Calculated properties

| crystal | case | method | remark | result |
|---|---|---|---|---|
| CCHCHCHC on O-precovered Ru(0001) (9.8 O/nm²) | A = 1.02 nm² | rev-vdW-DF2 | - | net charge of the adsorbed species by Bader analysis -0.54 e; change in work function due to adsorption -1.01 eV; highest unscaled harmonic adsorbate frequency ω_max 3088 cm⁻¹ |
| CH₂C(CH₂)NC on Ni/Si-terminated NiSi(111) | - | rev-vdW-DF2 | - | net charge of the adsorbed species by Bader analysis -2.30 e; ΔΦ upon adsorption (1 adsorbate per 1.16 nm²) -0.54 eV; highest unscaled harmonic adsorbate frequency ω_max 3069 cm⁻¹ |
| AlBr₂ adsorbed on the (110) facet of Al₃Ta with Al as the terminating layer | - | rev-vdW-DF2 | - | net charge of the adsorbed species by Bader analysis -0.43 e; ΔΦ upon adsorption (1 adsorbate per 1.4 nm²) 0.21 eV; highest unscaled harmonic adsorbate frequency ω_max 365 cm⁻¹ |
| CCHN on Al/Ni-terminated NiAl(110) | - | rev-vdW-DF2 | - | net charge of the adsorbed species by Bader analysis -2.19 e; ΔΦ upon adsorption (1 adsorbate per 0.94 nm²) -0.22 eV; highest unscaled harmonic adsorbate frequency ω_max 3005 cm⁻¹ |
| atomic H on CO-precovered Rh(111) (7.9 CO/nm²) | A = 1.01 nm² | rev-vdW-DF2 | - | net charge of the adsorbed species by Bader analysis -0.11 e; change in work function due to adsorption -0.14 eV; highest unscaled harmonic adsorbate frequency ω_max 1121 cm⁻¹ |
| trisilylamine adsorbed on bare MgO(100) | coverage 0.71 per nm², intact | r²SCAN+rVV10 | at best metastable, as a reacted form is lower in r2SCAN+rVV10 | net charge of the adsorbed species by Bader partitioning -0.12 e; vacuum level shift ΔE_vac due to adsorption 0.49 eV |
| OSiO on Co/Si-terminated CoSi(100) | - | rev-vdW-DF2 | - | net charge of the adsorbed species by Bader analysis -1.37 e; ΔΦ upon adsorption (1 adsorbate per 1.17 nm²) 0.25 eV; highest unscaled harmonic adsorbate frequency ω_max 782 cm⁻¹ |
| Co(PF₃)₃ on Co/Si-terminated CoSi₂(110) | - | rev-vdW-DF2 | - | net charge of the adsorbed species by Bader analysis -0.31 e; ΔΦ upon adsorption (1 adsorbate per 1.62 nm²) 0.19 eV; highest unscaled harmonic adsorbate frequency ω_max 855 cm⁻¹ |
| (di-sec-butylamino)silane adsorbed on bare Cu(111) | coverage 1.14 per nm², intact | r²SCAN+rVV10 | - | net charge of the adsorbed species by Bader partitioning -0.10 e; adsorbate-induced work function change -1.25 eV |
| CCHCHCHO adsorbed on the Mo (321) facet | - | rev-vdW-DF2 | - | net charge of the adsorbed species by Bader analysis -2.07 e; ΔΦ upon adsorption (1 adsorbate per 1.11 nm²) -0.29 eV; highest unscaled harmonic adsorbate frequency ω_max 3049 cm⁻¹ |
| atomic O adsorbed on Ir(111) precovered with 1.2 (MeCp) per nm² | A = 1.61 nm² | rev-vdW-DF2 | - | net charge of the adsorbed species by Bader analysis -0.80 e; change in work function due to adsorption 0.04 eV; highest unscaled harmonic adsorbate frequency ω_max 486 cm⁻¹ |
| CHF₃(ads) on Si₀.₅Ge₀.₅(100)-(2×1)-H, with two H per dimer, one on each atom | coverage 0.82 × 10¹⁴ cm⁻², molecular state | r²SCAN+rVV10 | one random arrangement of the alloy | net charge of the adsorbed species by Bader partitioning -0.04 e; vacuum level shift ΔE_vac due to adsorption 0.00 eV |
| AlMe3 adsorbed on bare α-Al2O3(0001) | coverage 0.73 × 10¹⁴ cm⁻², molecular state | r²SCAN+rVV10 | at best metastable, as a reacted form is lower in r2SCAN+rVV10 | net charge of the adsorbed species by Bader partitioning 0.11 e; vacuum level shift ΔE_vac due to adsorption -0.41 eV |
| SiMe3Cl adsorbed on bare β-Si3N4(0001) | coverage 0.67 × 10¹⁴ cm⁻², molecular state | r²SCAN+rVV10 | the surface is metastable, as it has a lower form; at best metastable, as a reacted form is lower in r2SCAN+rVV10 | net charge of the adsorbed species by Bader partitioning 0.04 e; vacuum level shift ΔE_vac due to adsorption -1.09 eV |
| CCCCC on Al/Rh-terminated RhAl(110) | - | rev-vdW-DF2 | - | net charge of the adsorbed species by Bader analysis -1.71 e; ΔΦ upon adsorption (1 adsorbate per 1.01 nm²) 0.14 eV; highest unscaled harmonic adsorbate frequency ω_max 1791 cm⁻¹ |
| H₂O adsorbed on bare bixbyite-structured In₂O₃(111) | coverage 0.56 × 10¹⁴ cm⁻², molecular state | r²SCAN+rVV10 | - | net charge of the adsorbed species by Bader partitioning 0.01 e; vacuum level shift ΔE_vac due to adsorption -0.23 eV |
| imidazole adsorbed on hydroxylated anatase TiO2(001), with 4.7 terminal OH per nm² | coverage 0.78 × 10¹⁴ cm⁻², molecular state | r²SCAN+rVV10 | the real surface's reconstruction is left out | net charge of the adsorbed species by Bader partitioning 0.14 e; vacuum level shift ΔE_vac due to adsorption -1.13 eV |
| MoF6 adsorbed on fluorinated monoclinic HfO2(-111), with 18.3 F per nm² | coverage 0.76 per nm², intact | r²SCAN+rVV10 | the surface is metastable, as it has a lower form; a bond of the surface opens | net charge of the adsorbed species by Bader partitioning 0.02 e; vacuum level shift ΔE_vac due to adsorption -0.58 eV |
| adsorbed CHF₃ on the NH-terminated TiN(111) surface, with NH groups occupying all of the next N positions | coverage 1.08 × 10¹⁴ cm⁻², molecular state | r²SCAN+rVV10 | an idealized termination | net charge of the adsorbed species by Bader partitioning -0.04 e; adsorbate-induced work function change 0.71 eV |
| atomic H on free-standing single-layer WSe₂ | coverage of 0.66 nm⁻² | r²SCAN+rVV10 | - | net charge of the adsorbed species by Bader partitioning -0.35 e; vacuum level shift ΔE_vac due to adsorption 0.00 eV; magnitude of the net Hirshfeld spin moment on the adsorbate 0.02 μ_B |
| SiHI adsorbed on Si-terminated IrSi(011) (axes b < a < c) | - | rev-vdW-DF2 | - | net charge of the adsorbed species by Bader analysis 0.68 e; ΔΦ upon adsorption (1 adsorbate per 1.57 nm²) -0.20 eV; highest unscaled harmonic adsorbate frequency ω_max 2114 cm⁻¹ |
| CHNH₂ on MnP-type RhSi(011), Si-terminated, in the b < a < c axis setting | - | rev-vdW-DF2 | - | net charge of the adsorbed species by Bader analysis -0.36 e; ΔΦ upon adsorption (1 adsorbate per 1.58 nm²) -0.54 eV; highest unscaled harmonic adsorbate frequency ω_max 3488 cm⁻¹ |
| CH₃CC adsorbed on the Ni (111) facet | - | rev-vdW-DF2 | - | net charge of the adsorbed species by Bader analysis -0.61 e; ΔΦ upon adsorption (1 adsorbate per 0.85 nm²) -0.52 eV; highest unscaled harmonic adsorbate frequency ω_max 3014 cm⁻¹ |
| Si₂H₆ on fully dehydroxylated α-quartz SiO₂(0001), closed by siloxane bridges | coverage 0.70 × 10¹⁴ cm⁻², molecular state | r²SCAN+rVV10 | some Bader basins are ill defined | net charge of the adsorbed species by Bader partitioning 0.02 e |